First-principles data

[r2SCAN meta-GGA] H at the Σ11 (113)[11̄0] symmetric tilt grain boundary of fcc Rh, one impurity atom per 0.84 nm² (remark: not checked against measurements): EFS^seg (interstitial site in bulk Rh, solute unmoved by the cleavage, negative = binding) = -0.91 eV
[r2SCAN meta-GGA] hydrogen at the coincidence interface joining Rh(111) to bcc Ta(110), 0.75 nm² of interface per solute atom, supercell with 6:5 surface cells, rotation angle 19.5°, in-plane strains in Ta of -0.4% and -2.4% (remark: not checked against measurements; an idealized interface, with no sites tried inside the Ta; the host has moments that may be an artifact; the conductor would break within itself first): E_seg,FS (interstitial site in bulk Rh, solute on the Rh fracture surface, negative if favourable) = -0.86 eV
[r2SCAN meta-GGA] H at the coincidence interface of Rh(111) with N-terminated WC-type TaN(0001), one solute atom per 1.00 nm², matched at 16:13 surface cells, rotated by 13.9°, TaN strained by 1.5% and 1.5% (remark: not checked against measurements; an idealized interface, with no sites tried inside the TaN; the host has moments that may be an artifact; the fracture surfaces are metastable): E_seg,FS (interstitial site in bulk Rh, solute on the Rh fracture surface, negative if favourable) = -0.87 eV
[r2SCAN meta-GGA] O impurity at a coherent Rh(111)–Ru(0001) interface, 0.75 nm² of interface per solute atom, supercell with 1:1 surface cells, rotation angle 0°, in-plane strains in Ru of -0.6% and -0.6% (remark: not checked against measurements; an idealized interface, with no sites tried inside the Ru; the host has moments that may be an artifact; the conductor would break within itself first): free-surface segregation energy from an interstitial site in bulk Rh (negative if bound) (solute on the Ru fracture surface) = -4.08 eV